Simulation summary

amorphous SiO$_2$ film surface with an areal OH density of 4.1/nm², reaction O-H* + HfCpCl3 → O-HfCl3* + CpH (HfCpCl3 = trichloro(cyclopentadienyl)hafnium) at a full inhibitor layer of bis(dimethylamino)dimethylsilane (bound by SiMe2(NMe2)2 + H* → SiC4H12N* + C2H7N; 2.1 per nm²), 1.45 nm² cell, gas at 10 Pa
functional: transition-state theory on optB88-vdW//r2SCAN+rVV10
remark: not checked against measurements; an unconfirmed saddle; one patch of a glass that a learned potential made; the separated products may be too high; the slab has a lower form; with estimated vibrations
log₁₀ of the net reaction rate per surface site (s⁻¹) at 150 °C, side reactions ignored: -15.7
log₁₀ of the net reaction rate per surface site (s⁻¹) at 250 °C, side reactions ignored: -13.2
log₁₀ of the net reaction rate per surface site (s⁻¹) at 350 °C, side reactions ignored: -11.5